Simulation summary

Compound & Space group & Case & Functional & Result & measured \\
\hline
W$_3$AlC$_2$ & P6$_3$/mmc & - & PBEsol & density of states within about 0.4 eV of the Fermi level 0.635 states/eV per atom & - \\
orthorhombic tridymite (silica) & C222$_1$ & - & PBEsol & calculated band gap 5.54 eV & SiO2 (quartz, P3121): band gap = 9.0 eV (approximate) \\
MnP-type nickel monosilicide (100) surface & Pnma & 7.8 Å thick film & PBEsol & density of states within about 0.2 eV of the Fermi level 0.558 states/eV per atom & - \\
rhombohedral antimony selenide & - & ultrathin sheet, 2 layers thick & PET-MAD-S 1.6+D3(BJ) (machine-learned potential) & cleavage energy 0.37 J/m2 & - \\
SiSn (10$\bar{1}$1) surface & R$\bar{3}$m & film thickness: 7.1 Å, termination: H & PBE & electron affinity 3.97 eV & - \\
PbFI & - & Bi substituting for Pb in a sheet, under +1.5% of biaxial strain in its plane, 1 in 8 & PBE & substitution energy 1.59 eV & - \\
YAuPb & - & slab model of the (110) surface, approximately 10 Å thick & PBEsol & density of states within about 0.2 eV of the Fermi level 0.487 states/eV per atom & - \\
Sc$_2$InGaN$_4$ & P2$_1$/m & - & PBEsol & lattice constant a 5.450 Å; lattice constant b 3.153 Å; lattice constant c 10.46 Å & - \\